DFT results

[LDA] S5Te3W4, ultrathin sheet (remark: doubtful: it includes the strain energy of another functional's geometry): mixing energy relative to isostructural WTe2 and WS2 sheets = -33.88 meV/atom
[PET-OMat-S (machine-learned potential)] S2Te4W3, ultrathin sheet (remark: doubtful: the cell and its end members may not have kept one structure): mixing energy relative to isostructural WTe2 and WS2 sheets = 6.62 meV/atom
[RPBE] W4TeS7, sheet (remark: doubtful: it includes the strain energy of another functional's geometry): mixing energy relative to isostructural WTe2 and WS2 sheets = -0.545 meV/atom
[PBE] W2Te3S, sheet (remark: doubtful: it includes the strain energy of another functional's geometry): mixing energy relative to isostructural WTe2 and WS2 sheets = 12.41 meV/atom